Calculated properties

## PdAsS in P213
HSE06 results
computed energy gap: 0.00 eV

## CaMg2As2 in No. 164, +0.75% equibiaxial strain in (0001)
GW (G0W0@PBE) results
computed energy gap: 1.93 eV